Ni2 Si1 Zr1 (P63/mmc), (10-10) facet, 6.8 Å slab by DFT-PBEsol → E_vac − EF 3.8 eV
Co2 Fe1 Ni4 Pd1 (P-4m2), neutral Fe-on-Pd antisite defect, supercell of 32 atoms by r2SCAN+rVV10 → N(E) within ~0.4 eV of EF 0.810 states/eV per atom, spin polarization around the Fermi energy -66.03 %, net spin magnetisation per cell 41.99 Bohr magnetons, max. atomic spin moment ms 3.098 Bohr magnetons
Ni4 Ru8 Ti1 V3 (I4/mmm) by DFT-HSE06 → cell volume per atom 13 Å^3/atom
As4 Ga2 Mg1 Sr2 (C2/m) by DFT-PBEsol → cell volume per atom 23 Å^3/atom
Ni1 Zr3 (Cmcm), Cu substitutional on Ni, substitution level 1/6 by DFT-HSE06 → N(E) within ~0.4 eV of EF 0.820 states/eV per atom
Cu2 Ni1 Sr1 (R-3m), (10-10) facet, 4.7 Å slab by DFT-PBEsol → E_vac − EF 3.3 eV
Al3 Ni5 (Cmmm), Fe substitutional on Al (next to 4 Al and 8 Ni), substitution level 1/12 by DFT-PBEsol → N(E) within ~0.4 eV of EF 0.493 states/eV per atom, spin polarization around the Fermi energy -16.28 %, net spin magnetisation per cell 2.884 Bohr magnetons, max. atomic spin moment ms 2.598 Bohr magnetons
Cl1 Fe1 O4 W1 (P4/nmm), 2D sheet, 2-layer by PBEsol+DMFT (remark: not the ground state) → maximum dynamically screened moment of a d shell in the paramagnetic state 4.675 Bohr magnetons, maximum instantaneous local moment of a d shell 4.707 Bohr magnetons
Heusler MnRu2Sn, (110) facet, 6.5 Å slab by PBEsol+DMFT (remark: not the ground state) → maximum dynamically screened moment of a d shell in the paramagnetic state 3.827 Bohr magnetons, maximum instantaneous local moment of a d shell 3.947 Bohr magnetons
La1 P4 Sc1 Y2 (P2/m), neutral Sc vacancy, 32-atom cell, chemical potentials of the pure elements by MACE-MPA-0 (machine-learned potential) → E_f 5.5 eV
Cd3 Hg1 S2 Se2 (R3m), (11-20) facet, 10.5 Å slab by DFT-r2SCAN → CBM depth below vacuum 4.5 eV
Au1 Si2 Sr1 Zn1 (I-4m2), (100) facet, 8.5 Å slab by SevenNet-l3i5 (machine-learned potential) → surface energy σ 0.6 J m-2